First-principles data

With rev-vdW-DF2, we obtain for IrHF5/Ir(111) (remark: some starts fell apart, so it may be short-lived) a shortest adsorbate-surface Ir-Ir bond length of 2.71 Å, a nearest surface Ir distance from adsorbate F of 2.11 Å, a nearest surface Ir distance from adsorbate H of 1.70 Å, a d_max(Ir-F) within the adsorbate of 2.03 Å and an Ir-H bond length of the adsorbed species of 1.75 Å.